Simulation summary

## HfTaTe4 (P2/m), sheet, 1 layer
r²SCAN+D3(BJ) results
density of states within about 0.2 eV of the Fermi energy: 0.464 states/eV per atom

## Ge2 Ni1 Pd1 (#11), (010)-oriented surface, 7.1 Å film
DFT-PBE results
density of states within about 0.2 eV of the Fermi energy: 0.494 states/eV per atom

## beta-molybdenum diboride (#166), (11-20)-oriented surface, 9.1 Å film
DFT-PBE results
density of states within about 0.2 eV of the Fermi energy: 0.443 states/eV per atom

## Al1 Ga1 Sb2 (#8), (010)-oriented surface, 11.2 Å film
WC results
density of states within about 0.2 eV of the Fermi energy: 0.298 states/eV per atom

## Mn3 Sn1 (#194), (0001)-oriented surface, 4.2 Å film
DFT-PBEsol results
density of states within about 0.2 eV of the Fermi energy: 1.384 states/eV per atom
spin polarization around the Fermi energy: 13.45 %
maximum local spin moment: 2.686 Bohr magnetons

## Cu1 O2 Sn1 (#99)
PBE+D3(BJ) results
density of states within about 0.2 eV of the Fermi energy: 0.461 states/eV per atom
average band velocity magnitude at EF: 3.225 10⁵ m/s

## hcp Cu (P63/mmc), (0001) surface, 4.1 Å film
DFT (r2SCAN) results
density of states within about 0.2 eV of the Fermi energy: 0.323 states/eV per atom

## Cu3 Ni1 (#166)
DFT-PBE results
density of states within about 0.2 eV of the Fermi energy: 0.509 states/eV per atom
average band velocity magnitude at EF: 5.498 10⁵ m/s

## ZrCoH3 (zirconium cobalt hydride) (#63), (100)-oriented surface, 3.5 Å film
DFT-PBE results
density of states within about 0.2 eV of the Fermi energy: 0.365 states/eV per atom
spin polarization around the Fermi energy: -2.06 %
maximum local spin moment: 1.159 Bohr magnetons

## B2 Co1 Ni1 (#38), (010)-oriented surface, 8.6 Å film
DFT-PBE results
density of states within about 0.2 eV of the Fermi energy: 0.518 states/eV per atom

## Al3 Ni1 Ru1 (#107), (110)-oriented surface, 8.7 Å film
DFT (r2SCAN) results
density of states within about 0.2 eV of the Fermi energy: 0.421 states/eV per atom

## Ge1 Pt2 Si1, film with its surfaces parallel to the (010) planes, about 12 Å thick (on the ordered crystal's own axes), with Sn for the outermost Ge
DFT-PBEsol results
density of states within about 0.2 eV of the Fermi energy: 0.414 states/eV per atom

## Mo1 W3 (#65)
DFT-PBE results
density of states within about 0.2 eV of the Fermi energy: 0.484 states/eV per atom

## γ-molybdenum monocarbide (#187), (11-20)-oriented surface, 8.8 Å film
revPBE results
density of states within about 0.2 eV of the Fermi energy: 0.463 states/eV per atom

## MgAgAs-type LuAuSn, (110)-oriented surface, 11.8 Å film
DFT-PBE results
density of states within about 0.2 eV of the Fermi energy: 0.437 states/eV per atom

## Ta (tantalum), film with its surfaces parallel to the (110) planes, about 14 Å thick, with Ti for the outermost Ta
DFT-PBEsol results
density of states within about 0.2 eV of the Fermi energy: 1.548 states/eV per atom
spin polarization around the Fermi energy: 4.01 %
maximum local spin moment: 0.478 Bohr magnetons

## Mo1 Nb1 Si4 (#65), (100)-oriented surface, 9.2 Å film
DFT-PBE results
density of states within about 0.2 eV of the Fermi energy: 0.625 states/eV per atom

## hexagonal molybdenum phosphide
DFT-PBEsol results
density of states within about 0.2 eV of the Fermi energy: 0.406 states/eV per atom
average band velocity magnitude at EF: 6.034 10⁵ m/s

## Ir1 Ni1 Si2 (#26), (010)-oriented surface, 17.9 Å film
DFT (LDA) results
density of states within about 0.2 eV of the Fermi energy: 0.318 states/eV per atom

## C2 Ti1 W1 (#187), (11-20)-oriented surface, 7.2 Å film
DFT (r2SCAN) results
remark: doubtful: the k-mesh, or the interpolation on it, may be too coarse
density of states within about 0.2 eV of the Fermi energy: 0.519 states/eV per atom

## Cu2 Rh1 Zr3 (#65), (100)-oriented surface, 9.1 Å film
DFT-PBEsol results
density of states within about 0.2 eV of the Fermi energy: 1.154 states/eV per atom

## PtPdSi2 (Pmc21), (010) surface, 18.0 Å film
RPBE results
density of states within about 0.2 eV of the Fermi energy: 0.417 states/eV per atom

## Ag3 Zn1 (#221), (111)-oriented surface, 9.2 Å film
revPBE results
remark: doubtful
density of states within about 0.2 eV of the Fermi energy: 0.341 states/eV per atom

## In2 S1 Si1 (#160)
DFT (LDA) results
density of states within about 0.2 eV of the Fermi energy: 0.190 states/eV per atom
average band velocity magnitude at EF: 3.715 10⁵ m/s

## ZrTe2 (P-3m1)
DFT (LDA) results
density of states within about 0.2 eV of the Fermi energy: 0.338 states/eV per atom
average band velocity magnitude at EF: 5.634 10⁵ m/s

## Ni2InSb (Pmn21)
DFT (LDA) results
density of states within about 0.2 eV of the Fermi energy: 0.396 states/eV per atom

## Ag1 Au1 (#187), (11-20)-oriented surface, 5.7 Å film
DFT-PBE results
remark: doubtful
density of states within about 0.2 eV of the Fermi energy: 0.357 states/eV per atom

## nickeline (nickel arsenide)
DFT (LDA) results
density of states within about 0.2 eV of the Fermi energy: 0.557 states/eV per atom
average band velocity magnitude at EF: 5.877 10⁵ m/s

## Ag1 Co1 (#187), (11-20)-oriented surface, 9.3 Å film
DFT-PBEsol results
density of states within about 0.2 eV of the Fermi energy: 1.185 states/eV per atom
maximum local spin moment: 1.789 Bohr magnetons

## FeNiAs4 (R-3m), (11-20) surface, 8.2 Å film
RPBE results
remark: doubtful
density of states within about 0.2 eV of the Fermi energy: 0.607 states/eV per atom

## B1 In1 P2 (#156), (11-20)-oriented surface, 5.5 Å film
DFT-PBE results
density of states within about 0.2 eV of the Fermi energy: 0.315 states/eV per atom

## Ge3 Pb1 (#156), (11-20)-oriented surface, 6.3 Å film
DFT-PBE results
density of states within about 0.2 eV of the Fermi energy: 0.459 states/eV per atom